formula & space group & case & method & remark & result & lab value \\
\hline
PdCd & P4/mmm & - & PBEsol & - & resistivity at 300 K of a square wire 8 nm wide 13.1 μΩ cm & - \\
Zr$_{2}$InC MAX phase & - & - & PBEsol & - & volume 17.9 Å³ per atom & - \\
Pb$_{3}$CuSbSe$_{5}$ & P3m1 & - & HSE06 & - & theoretical least direct gap 0.30 eV; density 7.38 g/cm³; energy above competing phases 39 meV/atom & - \\
Mn5Si3-type Y$_{5}$Si$_{3}$ & - & - & r²SCAN & - & net magnetic moment 0.00 μB per atom & - \\
Ta$_{3}$Ru & Fm$\bar{3}$m & - & r²SCAN & - & density 16.09 g/cm³; energy above competing phases 75 meV/atom; cohesive energy 7.78 eV/atom; states at Fermi level 0.51 per eV per atom & - \\
Mg$_{3}$VS$_{4}$ & P6$_{3}$/mmc & - & r2SCAN+rVV10 & - & bulk modulus 86 GPa & - \\
silicon carbide (SiC) & P$\bar{3}$m1 & - & r²SCAN & - & theoretical band gap 0.72 eV & SiC (6H): band gap 3.02 eV (below 5 K) \\
CdGa6As4Se4 & P-42m & - & r2SCAN+rVV10 & - & density 5.30 g/cm³; energy above competing phases 14 meV/atom; cohesive energy 3.40 eV/atom & - \\
KSbTe & P2$_{1}$/m & (110)-oriented surface & r2SCAN+rVV10 & perhaps lowered by a distortion & surface energy 0.23 J/m² & - \\
Cu6ThO8 & Fm-3m & - & r2SCAN+U & - & volume 14.0 Å³ per atom & - \\
Hf$_{5}$Ta$_{7}$C$_{8}$ & R3m & - & r²SCAN & - & density 13.94 g/cm³; energy above competing phases 9 meV/atom; cohesive energy 8.28 eV/atom; states at Fermi level 0.14 per eV per atom & - \\
Cu4In2Sn & Cmcm & (111) surface & r²SCAN & - & work function 4.14 eV & - \\